rhombohedral Mo3TeS8 in R-3m, #166
functional: HSE06
remark: doubtful: it includes the strain energy of another functional's geometry
enthalpy of mixing ΔH_mix from the R-3m end members TeS2 and MoS2: 78.09 meV per atom